In2GaAs3 (P3m1), neutral In vacancy (site 2 of 2), 24-atom cell, from the pure elements by RPBE (remark: doubtful: it includes the strain energy of another functional's geometry) => defect formation energy 2.6 eV
SnBiSbSe4 (R3m), sheet, 2 layers by PBE0 (remark: doubtful) => ionization potential 5.9 eV
rhombohedral Al1 Ga1 O3 (No. 161), (11-20) surface plane, d_slab = 7.3 Å by PET-OMAD-S (machine-learned potential) => surface energy 1.7 J/m²
Al (Fm-3m), (111) surface, 4.7 Å film by DFT (LDA) => work function 4.3 eV [experiment: work function = 4.3 eV (single crystal, (111) face)]
AlB2-type yttrium diboride (No. 191) by DFT-PBE (remark: doubtful: it includes the strain energy of another functional's geometry) => energy of formation -0.6 eV per atom
hexagonal close-packed lithium metal, (0001) surface plane, d_slab = 12.7 Å by DFT (LDA) => density of states within about 0.2 eV of the Fermi level 0.531 states/eV per atom
orthorhombic Al1 Cl2 Cr1 O2 (No. 25) by DFT (LDA) => largest spin moment on one atom 3.061 μB
LiNbO3-type zinc metatitanate, Ga_Zn, 1 of 8 replaced by DFT-PBEsol => lattice constant a 5.071 Å, lattice constant c 13.74 Å, mean distance from the doped site to its 6 nearest neighbours 2.010 Å, change in volume per atom -0.222 %